Within DFT-PBEsol, Ru7Ti (space group P-6m2) is found to have a N(E) within ~0.2 eV of E_F of 0.974 states/eV per atom.